Computed values

SnGe5 (P1), Si_Sn defect (site 2 of 2), 1 in 6
functional: PBEsol
substitution energy: -0.07 eV

InAlSe2 (C2/c), (100) slab, 12.0 Å film
functional: MACE-MPA-0 (machine-learned potential)
surface energy γ: 0.09 J m⁻²

TiWCr2N2 (P4mm), (110) slab, 6.2 Å film
functional: HSE06
remark: doubtful: it includes the strain energy of another functional's geometry
surface energy γ: 2.30 J m⁻²

Mg3PtAu2 (P4/mmm)
functional: HSE06
density of states within about 0.2 eV of the Fermi energy: 0.251 states/eV per atom

Pt2Au, (0001)-oriented film, about 14 Å thick ({111} on the underlying cubic axes), with Pd for the outermost Pt
functional: LDA
density of states within about 0.2 eV of the Fermi energy: 1.085 states/eV per atom

Ag3Al4 (R-3m), (11-20) slab, 4.4 Å film
functional: PBEsol
remark: doubtful: the cells may differ in a second way, such as a distortion that only some of them made, so their differences needn't come from the stated change
surface energy γ: 1.08 J m⁻²

MgSbSe2I (C2/m), (010) slab, 8.1 Å film
functional: MACE-MPA-0 (machine-learned potential)
surface energy γ: 0.26 J m⁻²

Zr5C3Sn2 (P-1), neutral Zr vacancy (site 2 of 3), 30-atom cell
functional: PBEsol
density of states within about 0.4 eV of the Fermi energy: 0.328 states/eV per atom

FePtNi, (100)-oriented film, about 8 Å thick (on the ordered crystal's own axes), with Mn for the outermost Fe
functional: PBEsol
density of states within about 0.2 eV of the Fermi energy: 0.823 states/eV per atom
spin polarisation near the Fermi level: -38.36 %
maximum atom-resolved spin moment: 3.748 μB

Rb5Cl4I (I4/mmm), (110) slab, 10.1 Å film
functional: r²SCAN+rVV10
valence band maximum below the vacuum level: 5.76 eV

NpCl4 (I41/amd), (110) slab, 8.7 Å film
functional: PBEsol
average nearest-neighbor distance ⟨d_NN⟩: 2.566 Å
film thickness t from the outermost nuclear positions: 8.778 Å
shortest interatomic distance d_min: 2.452 Å

Mo2C (P-31m), Pb_Mo defect, 1 in 18
functional: r²SCAN+rVV10
substitution energy: 4.10 eV

ZrNiInSe3 (Cmcm), V_Zr[0] defect, 36-atom cell, from the pure elements
functional: PET-OMat-S (machine-learned potential)
defect formation enthalpy ΔH_f: 4.35 eV

Tl2SnF2Br3Cl (Cm)
functional: rev-vdW-DF2
E_f: -1.46 eV/atom

InGa3PAs3 (P3m1), Te_P defect, 1 in 4
functional: HSE06
remark: doubtful
substitution energy: 0.89 eV

La8PtAu2 (C2/m), (110) slab, 15.0 Å film
functional: r2SCAN
average nearest-neighbor distance ⟨d_NN⟩: 3.012 Å
film thickness t from the outermost nuclear positions: 14.47 Å
shortest interatomic distance d_min: 2.799 Å

Y2O3, (001)-oriented film, about 13 Å thick
functional: HISS
E_vac − E_CBM: 1.21 eV

MgCdHg6S8 (P-42m), S_Hg[0] defect (site 2 of 3), 32-atom cell
functional: HSE06
average nearest-neighbor outward relaxation at the defect site: -0.037 Å
largest displacement of a host atom: 1.144 Å

Mg2Zn3Al2 (C2/m), (100) slab, 9.1 Å film
functional: PBEsol
density of states within about 0.2 eV of the Fermi energy: 0.296 states/eV per atom

Ti4Fe5Ga (P4/mmm), (110) slab, 8.2 Å film
functional: r²SCAN+rVV10
remark: doubtful
workfunction: 4.57 eV

Ir3Ni5Si8 (Cm), Pd_Ir defect (6-fold site), 1 in 6
functional: SevenNet-l3i5 (machine-learned potential)
substitution energy: 0.40 eV

Pt3TeSSe4 (P3m1)
functional: r²SCAN-L
density of states within about 0.4 eV of the Fermi energy: 0.244 states/eV per atom

ZrRhPdAl (I-4m2), (100) slab, 6.2 Å film
functional: PBEsol
calculated E_g: 0.00 eV

InSe2 (C2/m)
functional: rVV10
volume: 27.2 Å^3/atom

TaCo4Al3 (I4/mmm), Ga substituting for Al (site 2 of 2), 1 in 12
functional: LDA
density of states within about 0.4 eV of the Fermi energy: 0.629 states/eV per atom
spin polarisation near the Fermi level: 10.66 %
net spin magnetization integrated over the cell: 7.371 μB
maximum atom-resolved spin moment: 0.493 μB

BaNi3 (P63/mmc)
functional: PBEsol
remark: without LO-TO splitting
highest phonon wavenumber at q = 0 (without LO–TO splitting): 273 1/cm

CuAsSe (Pnma)
functional: BLYP
density of states within about 0.4 eV of the Fermi energy: 0.125 states/eV per atom

Ba8AuIn2 (C2/m), (110) surface, 11.2 Å film
functional: HSE06
remark: doubtful: it includes the strain energy of another functional's geometry
surface energy γ: 0.41 J m⁻²

Zr2CrIr2CuAl2 (P-4m2)
functional: r²SCAN+rVV10
density of states within about 0.4 eV of the Fermi energy: 0.301 states/eV per atom
spin polarisation near the Fermi level: 50.04 %
maximum atom-resolved spin moment: 3.315 μB

β-Ge3N4, Ag_Ge defect, 8.33% Ag
functional: r2SCAN
cell parameter a: 8.079 Å
cell parameter along the c axis: 3.076 Å
average bond length at the dopant site (4 nearest neighbors): 2.130 Å
volume change per atom: 1.103 %

Sc4CN (C2/m)
functional: r²SCAN+D3(BJ)
density of states within about 0.2 eV of the Fermi energy: 0.483 states/eV per atom

CsRbCd2P2 (P-3m1)
functional: PET-MAD-S 1.6 (machine-learned potential)
lowest optical phonon frequency at Γ (imaginary shown as negative): 45.86 1/cm